{"compound": "CoMg2Ge6", "space_group": "Cmce", "method": "DFT (r2SCAN)", "calculated density [g/cm^3]": 5.58, "E_coh per atom [eV atom⁻¹]": 3.49, "density of states at the Fermi level [per eV per atom]": 0.407}
{"compound": "ReTi35Hf12", "space_group": "Amm2", "method": "DFT (r2SCAN)", "magnetic moment [μ_B/atom]": 0.00}
{"compound": "Bi7Y8Te9", "space_group": "P-4m2", "system": "H interstitial defect", "method": "r2SCAN+rVV10", "binding energy of an extra hydrogen atom to the host lattice [eV]": -0.83, "ΔV on adding one H atom [Å³]": 5.3, "change in total magnetization of the cell upon insertion of one H atom [Bohr magnetons]": 0.00}
{"compound": "WTi2O6", "space_group": "P-31m", "method": "r2SCAN+U", "largest site-resolved magnetic moment [Bohr magnetons]": 0.94, "Js [T]": 0.24, "ferromagnetic stabilization energy relative to the lowest competing magnetic order [meV per magnetic atom]": 2}
{"compound": "IrBa2O4(11-1) surface", "space_group": "C2/c", "method": "DFT (r2SCAN)", "γ_surf [J/m²]": 0.76}
{"compound": "V18RbS4", "space_group": "P4/mmm", "method": "DFT (r2SCAN)", "ΔEf [eV atom⁻¹]": -0.43}
{"compound": "CuMg8Ni15O24", "space_group": "Cm", "method": "r2SCAN+U", "shear modulus G [GPa]": 110, "tensile modulus [GPa]": 279}
{"compound": "PbKOF", "space_group": "F-43m", "method": "vdW-DF-cx", "calculated Eg [eV]": 2.80}
{"compound": "Ca3Bi4Cr2O19", "space_group": "R-3", "method": "r2SCAN+rVV10", "magnetic moment [μ_B/atom]": 0.00}
{"compound": "Ga2LiCsTe2S2", "space_group": "C2/m", "method": "r2SCAN+rVV10", "magnetic moment [μ_B/atom]": 0.00}
{"compound": "Sn2RhNiCo2Mn2", "space_group": "P-4m2", "system": "neutral vacancy on the Co sublattice, Co-rich", "method": "DFT (r2SCAN)", "formation energy E_f [eV]": 0.10}
{"compound": "Na2BeI4", "space_group": "I-42m", "method": "hybrid DFT (HSE06)", "calculated Eg [eV]": 5.05}
{"compound": "ScMgLaSrLi2N4", "space_group": "P2_1", "method": "DFT (r2SCAN)", "incompressibility [GPa]": 89}
{"compound": "Co5K3O10", "space_group": "C222_1", "method": "r2SCAN+U+rVV10", "magnetic moment [μ_B/atom]": 0.00}
{"compound": "Ge8SbTe", "space_group": "Cmc21", "method": "r2SCAN+D4", "ΔEf [eV atom⁻¹]": 0.02}
{"compound": "BeCu2GeS4", "space_group": "I-4", "method": "DFT (r2SCAN)", "calculated density [g/cm^3]": 4.08, "energy relative to the most stable decomposition products [meV per atom]": -1, "E_coh per atom [eV atom⁻¹]": 4.03}
{"compound": "TaTiBaNaO6", "space_group": "F-43m", "method": "hybrid DFT (HSE06)", "V/N [A^3/atom]": 12.4}
{"compound": "Ga3Rh8Y3", "space_group": "Pm-3m", "method": "DFT (r2SCAN)", "magnetic moment [μ_B/atom]": 0.00}
{"compound": "CsSe3S3(112) surface", "space_group": "P-1", "method": "r2SCAN+rVV10", "remark": "about 0.4 eV less on a face of like energy", "semi-local DFT ionization potential (IP) [eV]": 4.90, "electron affinity (semilocal DFT) [eV]": 3.53}
{"compound": "Na2NH5(100) surface", "space_group": "Cm", "method": "r2SCAN+rVV10", "remark": "perhaps lowered by a distortion", "γ_surf [J/m²]": 0.34}
{"compound": "Ag5Mg3", "space_group": "Cmmm", "method": "DFT (r2SCAN)", "magnetic moment [μ_B/atom]": 0.00}
{"compound": "Pt3Ni2Mn", "space_group": "P4/mmm", "method": "DFT (r2SCAN)", "remark": "the magnetic order is undecided", "magnetic moment [μ_B/atom]": 0.21}
{"compound": "LiTlBaMgCrO4(PO4)2", "space_group": "P-3", "method": "r2SCAN+rVV10", "V/N [A^3/atom]": 12.4}
{"compound": "Zn4MgTe5(312) surface", "space_group": "I-4", "method": "r2SCAN+rVV10", "γ_surf [J/m²]": 0.44}
{"compound": "ZnNiCe", "space_group": "P-62m", "method": "DFT (r2SCAN)", "ΔEf [eV atom⁻¹]": -0.37}
{"compound": "Zr4Ge4Sb3As", "space_group": "P4mm", "method": "DFT (r2SCAN)", "V/N [A^3/atom]": 20.6}
{"compound": "SnMgLa(102) surface", "space_group": "Pnma", "method": "DFT (r2SCAN)", "γ_surf [J/m²]": 0.85}
{"compound": "Ni2Sr2GeP(031) surface", "space_group": "Aem2", "system": "NM calculation", "method": "DFT (r2SCAN)", "γ_surf [J/m²]": 0.92}
{"compound": "Sn4Rh2MnRb3O14", "space_group": "P-1", "method": "DFT (r2SCAN)", "remark": "the magnetic order is undecided", "magnetic moment [μ_B/atom]": 0.17}
{"compound": "Rb3Ti8O8N4", "space_group": "P21/m", "method": "DFT (r2SCAN)", "ΔEf [eV atom⁻¹]": -2.50}
{"compound": "PtTe", "space_group": "P6_3/mmc", "system": "compare: structure", "method": "PBEsol against the same structure relaxed again", "PBEsol energy relative to the lower-energy structure in its trial report [meV per atom]": 131}
{"compound": "Ba6Pt5Te16", "space_group": "C2/m", "system": "(102) surface", "method": "DFT (r2SCAN)", "remark": "may be polar", "γ_surf [J/m²]": 0.35}